{"compound": "MgHg₂ZnTe₄", "space_group": "R3m", "method": "DFT-HSE06", "calculated lowest direct band-gap energy E_dir [eV]": 0.797}